RPBE on rescaled PBEsol geometries run on Cu (Fm-3m), Ru impurity on the (111) surface, unreconstructed, with the B step (close-packed, with a triangular microfacet), on the vicinal (332) surface with terraces 11.7 Å wide, one Ru per 7.6 Å of step, with Ru in place of a step-edge Cu atom (remark: relaxed with another moment than this method's) finished: magnetic moment on the Ru atom = 1.2 Bohr magnetons